r²SCAN-L run on GeSi15 (Pmm2, No. 25), Vac_Si (q = 0) (site 4 of 11), supercell size: 32 atoms, chemical potential limit: Si-rich (remark: doubtful: it includes the strain energy of another functional's geometry) finished: formation energy = 3.5 eV
DFT (r2SCAN) run on Cs2BaCd2Te4 (P-1, No. 2) finished: length of lattice vector a = 4.802 Å, lattice constant b = 9.241 Å, cell length c = 9.498 Å
hybrid DFT (HSE06) run on HfZrBiSb (P-3m1, No. 164), (11-20) surface, 8.2 Å slab (remark: doubtful: it includes the strain energy of another functional's geometry) finished: surface energy σ = 1.1 J m-2
DFT (r2SCAN) run on Ir3Si (I4/mcm, No. 140), Cd_Ir (12-fold site), 4.17% Cd substitution finished: electronic DOS in a window of about ±0.4 eV centered on the Fermi energy = 0.480 states/eV per atom
DFT (LDA) run on SnTe5 (P2/m, No. 10) finished: electronic DOS in a window of about ±0.2 eV centered on the Fermi energy = 0.459 states/eV per atom
DFT (r2SCAN) run on YFe2BSi (I4mm), neutral Fe vacancy, 25-atom cell finished: avg. 1NN radial relaxation around the defect (+ outward, − inward) = -0.059 Å, maximum host-atom displacement = 0.330 Å
r²SCAN0 run on HCuOF (P2_1/c, No. 14), Ag_Cu, 1 in every 8 substituted finished: theoretical largest eigenvalue gap in the neighborhood of the Fermi level = 3.764 eV, theoretical E_gap (HOMO-LUMO) = 3.764 eV, total spin magnetic moment of the cell = 0.000 μ_B, maximum local spin moment = 0.815 μ_B
DFT (r2SCAN) run on Ba2IrO6 (P6_3mc, No. 186) finished: length of lattice vector a = 5.725 Å, cell length c = 9.290 Å
DFT-PBEsol run on In2Ga4P3As3 (P1, No. 1) finished: V/N = 23 Å³ per atom
DFT-PBEsol run on TaW2Mo8 (C2/m, No. 12), (001) surface, 5.9 Å slab finished: work function φ = 3.9 eV
PET-OMat-S (machine-learned potential) run on HfAuAl (P-6m2, No. 187) finished: V/N = 18 Å³ per atom
optPBE-vdW run on Fe3Co4Pt3Ni2 (Pm, No. 6), Au_Ni (13-fold site), 1 in every 6 substituted (remark: doubtful: it includes the strain energy of another functional's geometry) finished: substitutional energy = 0.6 eV
DFT (r2SCAN) run on Ti8Ru5Ir (P1) finished: mass per unit volume = 8.722 g/cm³, average nearest-neighbor distance ⟨d_NN⟩ = 2.645 Å, length of lattice vector a = 5.329 Å, lattice constant b = 6.907 Å, cell length c = 6.909 Å, avg. distance from Ir to its 8 NNs = 2.683 Å
DFT (r2SCAN) run on IrCo2Ga (F-43m, No. 216), (110) surface, 6.2 Å slab finished: electronic DOS in a window of about ±0.2 eV centered on the Fermi energy = 0.588 states/eV per atom, near-E_F spin polarization = -52.20 %, maximum local spin moment = 2.304 μ_B
PBEsol+DMFT run on MgY2Pd3 (P4/mmm, No. 123) finished: max. long-lived d moment (PM state) = 0.012 μ_B, maximum short-time (τ = 0) d-shell moment = 0.741 μ_B, quasi-particle mass in units of the bare band mass = 1.006
optB86b-vdW run on Fr2NbBr6 (Fm-3m, No. 225), (111) surface, 12.4 Å slab finished: electronic DOS in a window of about ±0.2 eV centered on the Fermi energy = 1.365 states/eV per atom
DFT (r2SCAN) run on BaSr2InO (P4/mmm), neutral O vacancy, 30-atom cell, from the pure elements finished: formation energy = 6.5 eV
hybrid DFT (HSE06) run on Ni5Al2Ge (C2/m), Si substituting for Ge, 1 in 4 finished: electronic DOS in a window of about ±0.4 eV centered on the Fermi energy = 0.339 states/eV per atom
DFT (r2SCAN) run on Ni2CuAl4 (R3m) finished: length of lattice vector a = 2.748 Å, cell length c = 42.52 Å
hybrid DFT (HSE06) run on LaMn2BSi2 (P4/mmm, No. 123), Si_B (q = 0), periodic cell with 24 atoms (remark: doubtful: the cells may be in different spin or electronic states, so their differences needn't come from the stated change) finished: electronic DOS in a window of about ±0.4 eV centered on the Fermi energy = 0.204 states/eV per atom, near-E_F spin polarization = 43.78 %, total spin magnetic moment of the cell = 6.963 μ_B, maximum local spin moment = 1.550 μ_B
DFT (LDA) run on La2Cr2C3 (C2/m), Mo substituting for Cr, 1 in 8 finished: electronic DOS in a window of about ±0.4 eV centered on the Fermi energy = 0.654 states/eV per atom
SG4 run on HfZr5N6 (P-6m2, No. 187), Pb_Zr (site 1 of 3), 1 in every 20 substituted finished: electronic DOS in a window of about ±0.4 eV centered on the Fermi energy = 0.273 states/eV per atom
PET-OMat-S (machine-learned potential) run on BaNi3Ge2 (P63/mmc), Ga substituting for Ge, 1 in 12 finished: substitutional energy = 0.3 eV
DFT (r2SCAN) run on Sc2VO5 (I-4), Ga substituting for V (4-fold site), 1 in 5 finished: length of lattice vector a = 7.733 Å, cell length c = 14.48 Å, doped-site bond distance d_avg, averaged over the 4 nearest neighbours = 1.866 Å, relative variation of the volume per atom = -1.500 %